| Formula | Space group | System | Functional | Share of the ballistic conductance carried by surface states (over 75% of their weight within 5 Å of the surface) [%] |
|---|---|---|---|---|
| Si₂Zr | Cmcm | freestanding 3.22 nm thick membrane with (010) surface orientation, made, 21 atomic layers thick, Si surface and Zr subsurface layers 2.14 Å apart on each side before relaxation, [001] transport at 300 K, resolved by projection onto atom-centered spheres | r2SCAN meta-GGA | 39 |
| MoSi2 | I4/mmm | free-standing 2.94 nm thick (110) film, 13 atomic layers, with 5.6 O atoms/nm² adsorbed in an ordered layer on the top face, 300 K, current along [1-1-1], by projection on atomic spheres | r2SCAN meta-GGA | 44 |